First-principles data

PBEsol run on Ga3AsSb2 (No. 156), substitutional Zn impurity at the Ga site (Zn_Ga) (next to 3 As and 1 Sb), 1 in 12 finished: ΔE_sub = 0.30 eV
SevenNet-0 (machine-learned potential) run on GaAlSb2 (Pm), Si substituting for Ga (site 2 of 3), 1 in 6 finished: ΔE_sub = 0.78 eV
LAK run on wurtzite H4NF, substitutional Si impurity at the N site (Si_N), 1 in 6 (remark: doubtful: it includes the strain energy of another functional's geometry) finished: ΔE_sub = 6.59 eV
SevenNet-l3i5 (machine-learned potential) run on molybdenum monoarsenide (No. 194), substitutional W impurity at the Mo site (W_Mo) (site 2 of 2), 1 in 16 finished: ΔE_sub = 0.57 eV
LDA run on Ga2InN3 (No. 186), substitutional Sn impurity at the Ga site (Sn_Ga) (site 2 of 2), 1 in 12 (remark: doubtful: it includes the strain energy of another functional's geometry) finished: ΔE_sub = 2.03 eV
PBEsol run on ZnHg3Te4 (No. 215), substitutional Sb impurity at the Te site (Sb_Te), 1 in 16 (remark: doubtful) finished: ΔE_sub = 0.86 eV
PBE+D3(BJ) run on MoTiS4 (No. 187), substitutional Se impurity at the S site (Se_S) (next to 3 Mo), 1 in 16 finished: ΔE_sub = 0.41 eV
PBEsol run on CdB4Sn (No. 47), substitutional Li impurity at the Cd site (Li_Cd), 1 in 4 finished: ΔE_sub = -1.73 eV